Computed values

[r²SCAN+rVV10] (2×1) phase of H-covered Si(001), band of the Ge-B stretch of BH2 bonded to two Ge (mixed with the skeletal bend at GeH bonded to B, Ge and two Si; the higher in wavenumber of 2 such; one mode per cell) at the reacting site after the step BH3(g) + H* → BH2* + H2(g) (at a surface Ge atom next to Ge), cell area 2.4 nm² (remark: the product may have lower forms): portion of the band attributable to the stated motion = 65 %
[LAK on r²SCAN geometries] monoclinic β-Ga2O3 (C2/m) with 8.33% of the Ga atoms replaced by V (3.2×10²¹ cm⁻³), neutral dopants periodically arranged on sites with 6-fold oxygen coordination, undoped lattice constants from r2SCAN, SOC omitted (remark: not checked against measurements): change in energy on doping of the lowest component of the split majority-spin conduction band edge = 0.206 eV, spectral weight of the lowest sublevel of the split conduction band edge (majority spin) = 88 %, energy shift upon doping of the second-lowest majority-spin level of the split conduction band minimum = 0.391 eV, majority-spin spectral weight of the second-lowest level of the split bottom of the conduction band = 8 %
[optB86b-vdW on r²SCAN geometries] W in Pm-3n, substitutional tin atom (SnW), energetically preferred site among the inequivalent ones (remark: not checked against measurements): heat of solution of Sn from bulk tin = 1.65 eV
[r²SCAN ΔSCF on r²SCAN+rVV10 geometries] clean TiN(100) slab, N atom (bonded to H and 2 C, and to Ti of the surface) of intact adsorbed HNEtMe, adsorbed at a surface density of 0.86 × 10¹⁴ per cm² (remark: not checked against measurements; the hole is probably overscreened in this small cell): core-level N 1s binding-energy shift (relative to N bonded to H and 2 C in gaseous HNEtMe, after adding the adsorbate-free surface's work function) = -0.93 eV, final-state (screening) part of the N 1s shift (relative to N bonded to H and 2 C in gaseous HNEtMe, after adding the adsorbate-free surface's work function) = -2.45 eV
[HSE06] Si_C defect near the SiO2/4H-SiC interface, polar-face model 3, C-terminated (000-1) 4H-SiC/SiO2 interface 2, site 3.0 Å from it on the 4H-SiC side, bonded to 4 Si (remark: one site in one model; one charge is only metastable; this method missed its lab check): ε_vert(+2 → +1) − E_VBM of 4H-SiC = 0.19 eV, energy gained by relaxing the defect in charge state +1 from the geometry of charge state +2 = 0.41 eV, configuration-coordinate difference ΔQ between the +2 and +1 charge states = 1.0 amu^½ Å
[r²SCAN ΔSCF on r²SCAN+rVV10 geometries] a-SiO2 with OH coverage of 4.1 nm⁻², N atom (in a molecule with no bond to the surface; bonded to 2 H and C; accepting an H bond from O, donating 2 H bonds to O) of intact adsorbed tBuNH2, adsorbed at a surface density of 0.69 × 10¹⁴ per cm² (remark: its lab check passed, but had no case like this; one small patch, and a learned potential made the glass; the surface is metastable, as it has a lower form; at best metastable, as a reacted form is lower): N 1s core-level binding energy (CLBE, from the surface's pre-adsorption vacuum level, aligned to one measured peak) = 404.80 eV
[PBEsol on HSE06 geometries] wurtzite GaN in P63mc, Mn on Ga's site next to Sc on Ga's site, charge 0, spin 2, about Cs symmetry, nucleus: Mn with 4 N at 1.92 to 2.04 Å, part of the defect and with the most spin (remark: transition-metal guests' couplings missed their lab check; the orbital term is left out, and may be large): isotropic hyperfine constant a of ⁵⁵Mn = -84.5 MHz, ⁵⁵Mn anisotropic hyperfine coupling b (A∥ = a + 2b) = 18.5 MHz
[r²SCAN] amorphous In-Ga-Zn-O (In:Ga:Zn = 2:1:3), O atom (bonded to 2 In and 2 Zn; to 3 In and 1 Zn without the defect; 3.90 Å from the defect) at interstitial H (charge +1; as a hydroxyl; nearest metals Zn at 2.2 Å, Zn at 2.4 Å, Zn at 2.4 Å, Zn at 2.5 Å and Zn at 3.2 Å) (remark: not checked against measurements; a learned potential made the glass; includes a lasting rearrangement of the glass; without the cell's charged background, about 0.2 eV higher per unit of positive charge; with the core hole its sign may differ): initial-state O 1s core-level shift (CLS) from the mean O binding energy in the defect-free film = 0.20 eV, initial-state O 1s core-level binding energy shift relative to the same atom in the defect-free structure = 0.41 eV
[detailed balance with unit sticking on r²SCAN+rVV10//rev-vdW-DF2] surface-bound Al(N(CH3)2)F2 on Ni2Al3 (10-11), Al-terminated (remark: the same calculation in rev-vdW-DF2 missed its lab check on binding energies): log10 of the rate constant for desorption in s⁻¹ at 200 °C = -14.3, log10 of the rate constant for desorption in s⁻¹ at 300 °C = -8.6, log10 of the rate constant for desorption in s⁻¹ at 400 °C = -4.7
[HISS] bixbyite In2O3 in Ia-3, magnesium-vacancy pair (MgIn–VIn), at In sites with 6 O neighbors (average 2.18 Å) and 6 O neighbors (average 2.19 Å), spin moment 2 μB in the 0 charge state and 1 μB in the -1 charge state (remark: the carrier changes its orbital on the way; one vibration describes it poorly; the host also self-traps holes; such barriers missed their lab check, and real ones can be far lower): Marcus activation energy for hole capture by the defect in charge state -1 = 0.01 eV
[r²SCAN on HSE06 geometries] monoclinic ZrO2 in P21/c, zirconium-site beryllium (BeZr), charge -1, spin 1/2, about C1 symmetry, nucleus: Zr with 7 O at 2.03 to 2.29 Å, 4.25 Å from the atom with the most spin (remark: this charge is never the stable one): quadrupolar coupling constant of ⁹¹Zr = 24.7 MHz, Voronoi atomic spin population ρ = 0.008 electrons
[r²SCAN on HSE06 geometries] 4H-SiC in P63mc, carbon-phosphorus pair (CSi–PSi), 4H polytype, charge 0, spin 1/2, on the quasi-cubic site of Si and the quasi-cubic site of Si, about C1 symmetry, nucleus: Si with 4 C at 1.88 to 1.90 Å, 2.67 Å from the atom with the most spin (remark: this charge is never the stable one; the isotropic part lacks core polarization): isotropic HFCC of ²⁹Si = -53.6 MHz, silicon-29 dipolar hyperfine coupling constant (A∥ − A_iso)/2 = -3.28 MHz